gas-phase reaction In(OMe)3 → InH(OMe)2 + HCHO
functional: CCSD(T)//PBE0-D3(BJ)
remark: not checked against measurements
activation enthalpy at 298 K (one step): 137.9 kJ/mol

surface step BBB(ads) → B2(ads) + B(ads) on CsCl-structured RuSi(110) with mixed Ru/Si termination
functional: harmonic transition-state theory on r²SCAN+rVV10//rev-vdW-DF2
remark: the same calculation in rev-vdW-DF2 missed its lab check on barriers; the saddle has no imaginary mode on a rigid slab; the surface itself rearranges
log10 of the backward rate constant in s⁻¹ (300 °C, per site at unit coverages): 4.4

otherwise clean Si(001)-2×1 with rebonded SB steps, reaction CH3* + H* → CH4(g) (recombinative desorption) at two neighbouring rebonded atoms at a step's foot (Si-CH3 and Ge-H), 4.73 nm² cell
functional: transition-state theory on RPBE//r²SCAN+rVV10
remark: r2SCAN+rVV10 missed its lab check on barriers; its electronic state is in doubt; the steps were kept buckled, though a level form with spins is lower in some methods
log10 of the rate constant of crossing the barrier in s⁻¹ (400 °C): -5.1
log10 of the rate constant of crossing the barrier in s⁻¹ (600 °C): -0.9
log10 of the rate constant of crossing the barrier in s⁻¹ (800 °C): 1.8
log10 of the rate constant of crossing the barrier in s⁻¹ (1000 °C): 3.6

amorphous SiO2 with 4.1 OH per nm², MoO2Cl2 adsorbed on a full inhibitor layer of butanoic acid (bound by nPrCOOH + OH* → C4H7O2* + H2O; 3.4 per nm²), less one molecule per cell,, 1.45 nm² cell
functional: transition-state theory on HSE06-D3(BJ)//r²SCAN+rVV10
remark: not checked against measurements; one patch of a glass that a learned potential made; the slab has a lower form; with estimated vibrations
Arrhenius activation energy of molecular desorption (400 °C): 0.78 eV
log10 of the rate constant of molecular desorption in s⁻¹ (250 °C): 10.4
log10 of the rate constant of molecular desorption in s⁻¹ (400 °C): 12.1
log10 of the rate constant of molecular desorption in s⁻¹ (550 °C): 13.2

amorphous In-Ga-Zn-O (In:Ga:Zn = 4:2:3), O atom (of a hydroxyl; neighbours In at 2.13 Å (which has 5 O), Zn at 2.16 Å (4 O), In at 2.22 Å (5 O); H at 0.976 Å; 0.98 Å from the defect) at interstitial H (charge +1; as a hydroxyl; nearest metals In at 2.6 Å, In at 2.7 Å, Zn at 2.9 Å, In at 3.2 Å and In at 3.3 Å)
functional: LAK ΔSCF on r²SCAN geometries
remark: a learned potential made the glass; without the cell's charged background, about 0.2 eV higher per unit of positive charge
core-level O 1s binding-energy shift (relative to its element's mean in the defect-free film): 1.97 eV

SF4 adsorbed on hydroxylated anatase TiO2(001), with 4.7 terminal OH per nm², coverage 0.78 per nm², intact
functional: ωB97M-V//r²SCAN+rVV10
remark: not checked against measurements; the real surface's reconstruction is left out; at best metastable, as a reacted form is lower in r2SCAN+rVV10
adsorption energy (negative if bound): -0.48 eV

reaction Al(C2H5)(Cp)* → Al(C2H5)* + (Cp)* on Al/Rh-terminated RhAl(110)
functional: RPBE//rev-vdW-DF2
activation barrier from the adsorbed reactant: 0.18 eV

gas-phase reaction Sr(thd)2 → Sr(thd) + thd, thd: 2,2,6,6-tetramethyl-3,5-heptanedionato
functional: ωB97M(2)//PBE0-D3(BJ)
remark: not checked against measurements
bond dissociation enthalpy at 298 K: 491.4 kJ/mol

Si(111) surface whose outermost atoms are each bonded to one terminal H, ordered monolayer of the alkyne C6H10 (Si-H* + R-C≡CH → Si-CH=CHR*, R = butyl), 3.91 molecules per nm², 2 per cell
functional: r²SCAN+rVV10 on rev-vdW-DF2 geometries
remark: this kind of calculation missed its lab check; such changes were mostly too negative
change in work function on coating (the step in the vacuum level, with no band bending): -1.04 eV

Ag on 1L 1T-HfS2 (one adsorbed atom), unreacted with the surface
functional: rev-vdW-DF2
remark: the same calculation in r2SCAN+rVV10 missed its lab check
binding energy against the free atom (positive if bound): 1.31 eV

TMA on the clean W(110) surface, coverage 0.88 per nm², intact
functional: r²SCAN+rVV10
remark: at best metastable, as a reacted form is lower in r2SCAN+rVV10
net Bader charge on the adsorbate: 0.02 e
work function change on adsorption: -0.80 eV

polar orthorhombic (Pca21) HfO2 with Sr on 3.12% of the cation sites and compensating vacancies on 1.56% of the O sites, (111) film at +1% biaxial strain, one quasi-random Hf31SrO63 cell, uniform polarization reversal with the polar and spacer layers swapping roles
functional: r²SCAN+rVV10
mean travel of the anions relative to the cations: 0.528 Å
effective charge of an anion over its travel: -1.94 e

Mo (110), bare, reaction GaCl3 → GaCl2* + Cl* at a full inhibitor layer of aniline (bound by aniline → C6H6N* + ½ H2; 2.6 per nm²), 1.54 nm² cell, gas at 10 Pa
functional: transition-state theory on rev-vdW-DF2//r²SCAN+rVV10
remark: not checked against measurements; from a constrained structure, not a true saddle; the inhibitors move aside, over an unknown barrier; the product can fall back, so it assumes a further step that takes 1 s; with estimated vibrations
log10 of the net rate per site in s⁻¹, ignoring competing reactions (150 °C): -4.6
log10 of the net rate per site in s⁻¹, ignoring competing reactions (250 °C): -4.8
log10 of the net rate per site in s⁻¹, ignoring competing reactions (350 °C): -6.1

melt-quenched amorphous InGaZnO4 (quench rate 270 K/ps), O atom (bonded to 2 In, 1 Ga and 1 Zn at 2.03 to 2.17 Å), defect-free, quenched sample 1
functional: r2SCAN meta-GGA
remark: such values missed their lab check; a learned potential made the glass
quadrupole coupling C_Q of ¹⁷O: -0.90 MHz
field-gradient asymmetry η: 0.59

oxygen vacancy in Ru(0001)/a-Al2O3/Ru(0001) stack, 3.5 Å from the electrode's outer plane at interface 1, in the amorphous Al2O3, at a site bonded to 3 Al, 10.5×10¹³ per cm²
functional: r2SCAN meta-GGA
remark: one site in one model; includes a wider rearrangement of the stack; only its sign was checked against measurements
shift of the electron barrier (positive if the effective work function rises): -0.21 eV

Mo6 cluster adsorbed on clean RuO2(110), lowest form found, unreacted with the surface
functional: r²SCAN+rVV10
remark: this method missed its lab check; a much lower form may have been missed; a larger cell may hold a lower, longer shape; rests on an intact structure that is metastable against reacting with the surface; the slab's magnetism may be an artefact; the heaped form may be barely stable, or a saddle
energy to split into adsorbed clusters of 4 and 2 atoms: 0.08 eV